crystal; symmetry; theory; ΔEf [eV/atom]
CuAg2PS4; P-421m; HSE06 hybrid DFT; -0.32